| compound | symmetry | case | functional | remark | result |
|---|---|---|---|---|---|
| KNaGeO3 | Pna2_1 | neutral Vac_Ge center, supercell of 48 atoms | r2SCAN meta-GGA | - | net spin moment of the cell 2 μB; largest spin moment on one atom 0.715 μB |
| Ta3Mn | Pm-3n | Nb_Ta center, site fraction 1/24 | DFT (PBEsol) | - | substitution energy 0.0 eV |
| AuSn5P4(001) slab | I4/mmm | slab thickness = 13.8 Å | r2SCAN+SOC | - | density of states within about 0.2 eV of the Fermi level 0.359 states/eV per atom |
| Ni6SbTe2 | I4mm | Br_Te center (8-fold site), site fraction 1/8 | HSE06 hybrid DFT | - | density of states within about 0.4 eV of the Fermi level 0.444 states/eV per atom |
| BaSrMgAs2(110) slab | Cmc2_1 | slab thickness = 13.1 Å | HISS+SOC | - | computed band gap 1.5 eV |
| Zr3RuFe2 | P4/mmm | (101) surface, 9.0 Å film | DFT (PBEsol) | - | surface energy 2.7 J/m2 |
| TaW2S3Se3 | Cm | 2D slab, 1 ML | rVV10 | doubtful | work function 5.3 eV |
| VTa2NbC4(11-20) slab | R3m | slab thickness = 4.6 Å | r2SCAN meta-GGA | - | computed band gap 0.0 eV |
| NbW3Mo6(010) slab | P2_1/m | slab thickness = 4.4 Å | SevenNet-l3i5 (machine-learned potential) | - | surface energy 2.6 J/m2 |
| rubidium hexachlorotellurate (Rb2TeCl6) | I4/m | (101) facet, slab thickness = 17.7 Å | DFT (PBEsol) | - | ionization potential 6.1 eV |
| PtSn2Nb2S10 | Cm | 2D slab, 1 ML | r2SCAN+rVV10 | - | formation energy -0.7 eV/atom |
| Mg2Y(001) slab | I4_1/amd | slab thickness = 13.8 Å | mBEEF | doubtful: it includes the strain energy of another functional's geometry | surface energy 0.8 J/m2 |
| orthorhombic CuGeO3 | Pmma | Co substituting for Ge, 1 in 6 | N12 | not the ground state | net spin moment of the cell 2.999 μB; largest spin moment on one atom 2.475 μB |
| Au3In2Sb | Cmcm | - | HSEsol | - | density of states within about 0.4 eV of the Fermi level 0.310 states/eV per atom |
| Ag2CdGeTe2S2 | C2 | - | HSE06 hybrid DFT | - | mean distance from Te to its 4 nearest neighbours 2.739 Å; mean distance from S to its 4 nearest neighbours 2.537 Å |
| CuPSe | Pnma | (001) surface, 5.4 Å film | r2SCAN+SOC | doubtful: it includes the strain energy of another functional's geometry | surface energy 1.0 J/m2 |
| Ta4NbW(110) slab | P4/mmm | slab thickness = 6.9 Å | DFT-LDA | - | density of states within about 0.2 eV of the Fermi level 1.067 states/eV per atom |
| Hf2N2Se(11-20) slab | P6_3/mmc | slab thickness = 3.6 Å | HISS | - | ionization potential 6.7 eV |
| HfZr2W3N6 | P3 | - | PET-MAD-S 1.6 (machine-learned potential) | - | shear modulus (Hill average) 154.4 GPa; Young's modulus (Hill average) 392.1 GPa; highest zone-centre vibration of the computed cell 714.8 cm⁻¹; energy of mixing from HfWN2 and ZrWN2 in the P-6 structure -3.830 meV/atom; Poisson's ratio (Hill average) 0.270; longitudinal speed of sound in a polycrystal 6.438 km/s |
| GeSSe | P2_1/c | 2D slab, 2-layer stack | SCAN+rVV10 | - | electron affinity 3.9 eV |
| Cs3GaF6 | R-3 | S_F center, site fraction 1/24 | PBE0 | - | computed widest gap near the Fermi level 3.392 eV; computed gap between filled and empty levels 2.851 eV; net spin moment of the cell 1 μB; largest spin moment on one atom 0.654 μB |
| RbIn4I5 | I4/m | (100) surface, 10.9 Å film | HSE06 hybrid DFT | - | computed smallest direct gap 2.789 eV |
| MgCdSSe | Pm | (010) surface, 10.4 Å film | HSE06 hybrid DFT | - | surface energy 0.4 J/m2 |
| NaAuPbTe2 | P-1 | Ag substituting for Pb, 1 in 6 | r2SCAN+rVV10 | - | computed widest gap near the Fermi level 1.393 eV; computed gap between filled and empty levels 0.000 eV |
| W2TiSiC4 | P3m1 | Ge_C center (next to 4 W), site fraction 1/16 | WC | doubtful: the average over energy may be far from the value at the Fermi level itself, and can even change the other way | density of states within about 0.4 eV of the Fermi level 0.468 states/eV per atom |
| SnGe3SeTe3 | R3m | neutral Te vacancy (next to 6 Ge), 32-atom cell, from the pure elements | r2SCAN meta-GGA | - | formation energy 2.3 eV |
| cesium calcium bromide (CsCaBr3) | Cmcm | (100) facet, slab thickness = 8.6 Å | r2SCAN meta-GGA | - | surface energy 0.3 J/m2 |
| Hf2Au2In | P4_2/mnm | Sn_In center, site fraction 1/8 | PET-OMat-S (machine-learned potential) | - | substitution energy 0.1 eV |
| Mn2B | I4/mcm | (100) surface, 7.5 Å film | r2SCAN meta-GGA | doubtful | work function 3.5 eV |
| GaAlPSb | P2/m | neutral Vac_Ga center, supercell of 32 atoms | optB88-vdW | - | computed gap between filled and empty levels 0.000 eV |
| ScHfIr2 | P4/mmm | Ag_Ir center, site fraction 1/16 | HSE06 hybrid DFT | - | substitution energy 2.1 eV |
| Co3Sn4 | R-3m | - | r2SCAN meta-GGA | - | lattice constant a 4.038 Å; lattice constant c 26.57 Å; density 8.651 g/cm³; mean distance to the nearest neighbour 2.541 Å; shortest distance between two atoms 2.473 Å |